First-principles data

Cs<sub>3</sub>Li<sub>2</sub>MgPSSe (Pmn2<sub>1</sub>) by rev-vdW-DF2 => calculated density 3.87 g/cc, energy above the convex hull of competing phases 33 meV per atom
C<sub>8</sub>Pt<sub>2</sub>Ti<sub>9</sub> (R-3m) by r²SCAN => formation energy per atom -0.94 eV per atom
AlCCr<sub>2</sub> MAX phase (P6<sub>3</sub>/mmc) by r²SCAN => formation energy per atom -0.13 eV per atom
Ag<sub>14</sub>Ga<sub>7</sub>In<sub>6</sub>O<sub>28</sub>Rh (P-3) by r²SCANh => V/N 13.1 Å³/atom
N<sub>4</sub>Ti<sub>5</sub> (P-1) by r²SCAN => formation energy per atom -1.82 eV per atom
N<sub>7</sub>Sn<sub>2</sub>Zr<sub>8</sub> (P-3m1), (0001)-oriented surface by r²SCAN+rVV10 => specific surface energy 0.34 J m⁻²
C<sub>7</sub>Ta<sub>12</sub> (P31m) by r²SCAN => shear modulus 121 GPa, elastic modulus 315 GPa
HfTiSiN4 (P4122) by r²SCAN => V/N 10.7 Å³/atom
HfN<sub>3</sub>Sm<sub>2</sub> (P-3m1), (10-12)-oriented surface by RPBE => RPBE molecular adsorption energy of NH<sub>3</sub> -0.43 eV
BaRu(SO4)2 (C2/m) by HSE => net magnetization 0.00 μB/atom
Hf<sub>3</sub>Zn<sub>5</sub> (R-3m), neutral hafnium vacancy (V<sub>Hf</sub>) by r²SCAN => vacancy-induced Δμ<sub>tot</sub> 0.76 Bohr magnetons
La<sub>3</sub>S<sub>6</sub>Y (P2<sub>1</sub>/m) by r²SCAN+rVV10 => formation energy per atom -2.52 eV per atom
AgBi<sub>15</sub>F<sub>32</sub>O<sub>8</sub> (P1), (001)-oriented surface by r²SCAN+rVV10 => specific surface energy 0.53 J m⁻²
HfNiP (Pnma) by r²SCAN => bulk modulus B<sub>0</sub> 202 GPa
paraelectric ISSb (Pnma) by r²SCAN+rVV10 => net magnetization 0.00 μB/atom
LaGaTe2 (P21/m), neutral Te vacancy, Te-rich by r²SCAN => defect formation enthalpy ΔH<sub>f</sub> 2.98 eV